First-principles data

LDA predicts that a (100) slab of Mn-Fe-Sn compound Mn₂FeSn (space group Ama2) (4.3 Å slab) has a density of states within about 0.2 eV of the Fermi level of 1.072 states/eV per atom, a spin polarisation near the Fermi level of -50.99 % and a largest spin moment on one atom of 3.784 μB. PBEsol gives Ga5PAs4 (space group R3m) a lowest optical phonon at the zone centre (negative if imaginary) of 44.11 cm⁻¹.